r²SCAN on r²SCAN+rVV10 geometries predicts that an O atom (bonded to H and C, and to Si of the surface) of intact adsorbed EtOH on bare NiSi(010), in the setting Pnma, whose b is the shortest axis (coverage 0.89 per nm²) (remark: the thin slab distorts; the surface is metastable, as it has a lower form) has a Bader effective charge of oxygen in the ground state of -1.35 e, a Bader atomic charge q(O) in the core-hole final state, hole charge counted of -0.87 e and an increase in the adsorbate's Bader electron population with the core hole (an overestimate of the charge transfer) of 0.47.
r²SCAN-D4//ωB97X-D3(BJ) gives the gas-phase ion-pair formation e⁻ + SnMe3(CH2SiMe3) → SnMe3⁻ + CH2SiMe3⁺ (rearranged) + e⁻ (remark: not checked against measurements) a minimum energy thermochemically required for the reaction at 0 K of 7.78 eV.
r²SCAN+rVV10 gives the reaction Si-O + HF → Si-F + H-O of one molecule with one Si-O bond in fluorosilicate glass (SiOF) with 7% F (modelled as Si36F8O68) (at one 1.63 Å bond picked for a low product, with the attacked Si bonded to 4 O, and the leaving O to 2 Si at an angle of 123° to the bond, in the product) (remark: the glass is a bond-switching model) an attacked-Si Bader charge of 3.28 e, a net atomic charge of the leaving O from Bader analysis of -1.48 e, a partial charge (Bader) on the molecule's F of -0.84 e and a transferred-H Bader charge of 0.67 e.
r²SCAN predicts that aluminum (Al) (Fm-3m, #225) (under (111)[11-2] shear, all other stress components relaxed) has a stiffness of the softest long-wavelength acoustic mode at a shear strain of 10.5% of 15.6 GPa and a stiffness of the softest long-wavelength acoustic mode at a shear strain of 14% of 9.4 GPa.
harmonic transition-state theory on optB88-vdW//rev-vdW-DF2 gives CH2CO(ads) → CH2(ads) + CO(ads) on Mo(111) (remark: the same calculation in rev-vdW-DF2 missed its lab check on barriers) a log10(k_f/s⁻¹) at 200 °C of 6.6, a log10(k_f/s⁻¹) at 300 °C of 7.7, a log10(k_f/s⁻¹) at 400 °C of 8.5, a log10 of the backward rate constant in site⁻¹ s⁻¹ at 300 °C and unit coverages of 7.3 and a log10 of the reactive sticking coefficient at 300 °C of 0.0.
r²SCAN ΔSCF on HSE06 geometries gives a Si atom (bonded to 4 Si at 2.39 to 2.55 Å; 0.8 Å from the defect's centre; 4.2 Å into the Si from the interface) at a Si vacancy (charge -1; spin moment 1 μB; 4.8 Å into the Si from the interface) in a stack of SiO2 on Si(001) (model 3) (remark: atoms' shifts narrowly missed their lab check; one small model of the interface; the mean of any spin-split line; atoms move off their sites; the frozen core made Si's shifts 12% too large in test molecules) a Si 2p core-level shift (CLS) referenced to the same atom in the defect-free cell of 0.21 eV.
RPBE on rescaled r²SCAN geometries predicts that an extra H atom in amorphous Ta4N5 (mean over cells, without zero-point energy) (remark: not checked against measurements; for H in metallic glasses such barriers are mostly above the measured ones; a learned potential made the glass) has an energy barrier to permeation per permeating atom measured from gas-phase H2 of 1.53 eV and an E_a,diff of 1.67 eV.
DD-RSH-CAM predicts that an Al interstitial in 2H-molybdenum diselenide (remark: a lower state may be missing; a charge may not be stable; this method missed its lab check) has a (+3/+2) charge transition level above the VBM of 0.05 eV and a (+3/+2) charge transition level below the CBM of 1.34 eV.
one-shot HSE06 on r²SCAN+rVV10 orbitals and geometries gives an M-phase (P21/c) ZrO2 (100) film with 6 layers of metal ions and vacuum on both sides (O → 2 F substitution, 2 per 28 Å² on each side) (remark: not checked against measurements; the k-mesh can miss a band edge) an E_vac − E_CBM(bulk) averaged over both faces of 3.17 eV.
r²SCAN-D4/SMD//B3LYP-D4 with no outer waters predicts that the aqueous equilibrium [In(H2O)6]³⁺ + C6H4N3⁻ ⇌ [In(C6H4N3)(H2O)6]²⁺ (ligand, in any protonation state: benzotriazole) (remark: the same calculation in ωB97M-V/SMD missed its lab check; the method's mean absolute error on like measurements is 8.8 log units) has a common logarithm of the equilibrium binding constant at 25 °C of 10.0.
ωB97M-V//r²SCAN+rVV10 predicts that the reaction Ru(CO)3(dmbd·H)* + H2 → Ru(CO)2(dmbd·H)(H2)* + CO on methylated amorphous SiO2 (a model of SiOCH), with 2.8 Si-CH3 and 1.4 OH per nm², carrying the product of O-H* + Ru(dmbd)(CO)3 → O-Ru(CO)3(dmbd·H)* (1.45 nm² surface unit cell) (remark: not checked against measurements; one patch of a glass that a learned potential made; the slab may have a lower form) has an adsorbed-product state energy with respect to the isolated reactants of 0.59 eV, a ΔE, separated reactants → separated products of 0.77 eV and a byproduct desorption energy, E_des of 0.18 eV.
ωB97M-V//ωB97X-D3(BJ) predicts that the gas-phase dissociation Ti(NEt2)2⁻ → Ti(NEt2) + NEt2⁻ (remark: not checked against measurements; a ground state's spin is unsure) has a dissociation energy at 0 K of 3.15 eV.